DFT results

compound; symmetry; system; theory; remark; result
rhombohedral Cd3S3Se2Zn2; R3m, rhombohedral; -; PBEsol; -; harmonic mean of the directional hole effective masses 0.247 m0
beta-tin elemental silicon; I41/amd, tetragonal; -; r²SCAN+rVV10; -; "near-Fermi-level density of states (DOS, window half-width ≈ 0.2 eV) 0.330 states/eV per atom; Fermi velocity averaged over the Fermi surface 13.33 10⁵ m/s"
CaZrPt4; F-43m; -; PBEsol; -; near-Fermi-level density of states (DOS, window half-width ≈ 0.2 eV) 0.553 states/eV per atom
orthorhombic Bi2Sc3V3; Amm2, orthorhombic; P = 1 GPa; PBE; doubtful; "unit-cell edge length a 4.868 Å; lattice parameter b 6.183 Å; length of lattice vector c 10.50 Å; crystal density 7.417 g/cm3; average distance from each atom to its closest neighbor 2.759 Å; smallest first-neighbour distance of scandium 2.921 Å"